DFT results

| Formula | Symmetry | Case | Theory | Remark | E_rel (reference: P4/nmm ordering, 100% unlike pairs) [meV/atom] |
|---|---|---|---|---|---|
| WMoO6 | P4/nmm, No. 129 | ordered, space group P4/nmm, 33% unlike pairs | DFT (PBE) | doubtful: it includes the strain energy of another functional's geometry | -0.958 |